gaseous Co(CO)3(NO); r2SCAN-D4//PBE0-D3(BJ) (remark: the program warned about an electronic state); energy of the triplet relative to the broken-symmetry singlet: 136.0 kJ/mol